Simulation summary

Crystal  Symmetry  Case  Theory  Remark  Result
reaction HF + Ge(OH)(GeH$_3$)$_2$(SiH$_3$) → GeH$_4$ + GeF(OH)(GeH$_3$)(SiH$_3$) in aqueous solution  -  1 M in pure H2O, no dissociation, no explicit solvent waters  ωB97M-V/C-PCM//B3LYP-D4  checked against only a few measurements  reaction Gibbs energy Δ$_r$G at 25 °C -42.3 kJ/mol
amorphous phase of In-Ga-Zn-O with 1:1:4 cation stoichiometry  -  O atom (bonded to 1 In, 1 Ga and 2 Zn; 3.86 Å from the defect) at interstitial H (charge -1; as a hydroxyl; nearest metals In at 2.5 Å, Zn at 2.7 Å, Zn at 2.7 Å, Zn at 2.7 Å and Zn at 2.7 Å)  DFT (r2SCAN)  not checked against measurements; a learned potential made the glass; metals trap two of the electrons, and in HSE06 such forms are almost never as stable as charge +1; includes a lasting rearrangement of the glass; without the cell's charged background, about 0.2 eV higher per unit of positive charge; with the core hole its sign may differ  initial-state O 1s binding energy relative to the average for oxygen in the defect-free film 0.12 eV; O 1s binding energy shift in the initial-state approximation, relative to the same atom without the defect 0.04 eV
rhombohedral AlF$_3$  -  Ti$_\text{i}$, Δμ$_i$ = 0 for all elements, relative to the elemental phases  hybrid DFT (HSE06)  a lower state may be missing; a hybrid suits this metal reservoir poorly; not checked against measurements  energy of defect formation with the Fermi level at the gap centre 0.30 eV; equilibrium charge state for a mid-gap Fermi level 2 e; formation energy (charge +3, Fermi level at VBM) -13.83 eV; formation energy (charge +2, Fermi level at VBM) -10.23 eV; formation energy (charge +1, Fermi level at VBM) -2.30 eV; formation energy (charge 0, Fermi level at VBM) 5.94 eV
heterobilayer with WS$_2$ on top of polar CuBiP$_2$S$_6$  -  2×2/1×1 stacking, polar layer strained to match, polarization pointing toward WS$_2$ on its Cu side  rev-vdW-DF2  not checked against measurements  VBM relative to the vacuum level above -5.909 eV; E$_C$ − E$_{vac}$,top -4.199 eV
polar orthorhombic ZrO$_2$ (space group 29) with cation-site Mg at 3.12% and compensating O vacancies on 1.56% of the O sublattice  -  (111)-oriented film at +3% epitaxial strain, biaxial, one Zr$_{31}$MgO$_{63}$ special quasirandom structure, uniform switching through the t-phase  HSE06 on r2SCAN+rVV10 geometries  not checked against measurements; the polar phase is strongly distorted; the tetragonal structure is distorted; the reversed state isn't stable  energy barrier to attain the tetragonal phase 10.7 meV per formula unit
AlSb  F-43m, no. 216  Zn$_\text{i}$  G₀W₀@r2SCAN + r2SCAN+rVV10 relaxation energies  a charge may not be stable; a lower state may be missing; spin-orbit coupling matters here, and is left out; not converged with the cell's size; not checked against measurements  ε(+2/+1) − E$_v$ 0.28 eV
gallium zinc oxide (amorphous, 2 Ga per 1 Zn)  -  O atom (bonded to 3 Ga at 1.86 to 1.92 Å), quenched structure 2, no defects  DFT (r2SCAN)  such values missed their lab check; a learned potential made the glass  ¹⁷O quadrupole coupling constant (C_Q) 5.22 MHz; η$_Q$ 0.60
aqueous oxidation of the Si-Si bond of Si(OSiH3)(SiH3)2-SiH3 (a cluster model of silicon under its native oxide) by peracetic acid  -  multistep oxidation in 1 M etchant with 3 extra explicit solvent waters  ωB97M-V/C-PCM//B3LYP-D4  this method missed its lab check; the change with temperature is unreliable  decadic logarithm of the Eyring–Polanyi rate per bond in s⁻¹ at 80 °C with etchant at 1 mol dm⁻³ -5.8
hydroxylated m-HfO$_2$(-111) with terminal and bridging OH coverages of 2.3 and 2.3 nm⁻²  -  surface O atom (bonded to Hf, and to Hf of the adsorbate; 0.3 Å above the adsorbate-free surface's top heavy atom) beside the adsorbed product of the step O-H* + O-Hf(NMe2)3* → (O)2Hf(NMe2)2* + HNMe2 (earlier: Hf(NMe2)4 binds at O-H and loses NMe2 as HNMe2), coverage = 0.76/nm2  PBEsol ΔSCF on r2SCAN+rVV10 geometries  its lab check passed, but had no case like this; the product may have lower forms  O 1s core ionization energy (relative to the vacuum level of the surface with no adsorbate, calibrated using one experimental peak) 534.15 eV; binding energy offset of the oxygen 1s photoemission peak from the substrate's own peak -1.20 eV
SiC  P6$_3$mc, no. 186  interstitial Li at the quadruple Shockley stacking fault (4,4) on (0001), 4H stacking, Zhdanov indices ordered towards the Si face, total charge +1 e  r2SCAN (VASP)  -  Bader partial charge of lithium at the most energetically favourable position within or adjacent to the fault 0.8 e; minimum Li–C separation for the most stable site at or adjacent to the fault 1.891 Å; lithium Bader net charge away from the fault (bulk-like site) 0.8 e; shortest Li–C bond length far from the fault 1.889 Å
reaction HCl* → Cl* + H* on Si-terminated C54-TiSi2(111) precovered with 10.3 Cl per nm²  -  periodic surface cell of 1.36 square nanometres  rev-vdW-DF2  the layer has a lower arrangement that the search missed; the surface itself rearranges; counts from the reactant's rearranged layer; may include a further rebuilding of the surface; the saddle is mainly another motion than the bond's breaking  length of the breaking Cl-H bond in the transition state 1.34 Å; abs(ν$_{imag}$) at the TS, rigid slab 485 cm^-1; Bader charge on the adsorbate in the transition state (net) -0.05 e; ZPE difference between transition state and initial state -0.03 eV
YRuGa$_3$  Pm-3m, no. 221  r2SCAN-optimized geometry  r2SCAN with spin–orbit coupling  -  product of bulk resistivity and electron mean free path, ρ₀λ, for constant mean free path 22.1 ×10⁻¹⁶ Ω m²